First-principles data

| Compound | System | Method | Remark | avg. ICOHP of intact Ti–F/Ti–O back bonds, before modification, surface Ti binding 1 added F [eV] | Post-modification mean ICOHP of intact back-bonds to F and O at surface Ti sites with 1 added F [eV] |
|---|---|---|---|---|---|
| reconstructed fluorinated rutile TiO2(110) surface exposing terminal and bridging F, following replacement of 2.6 O per nm² with 2 F each | 1.15 nm² cell | r2SCAN+rVV10 | a rebuilt layer, which a real surface needn't reach; from a provisional projection; sensitive to the slab's thickness | -4.24 | -4.41 |